First-principles data

At the r2SCAN level, tetragonal CaAg₃Au (space group I4mm) shows a density of states at the Fermi level with spin-orbit coupling of 0.39 per eV per atom.

According to r2SCAN+rVV10, C15H13ClN2O3 (space group P-1) has an average Bader charge of C of 0.25 e, an average Bader charge of H of 0.15 e, an average Bader charge of O of -1.21 e, an average Bader charge of N of -0.87 e and an average Bader charge of Cl of -0.24 e.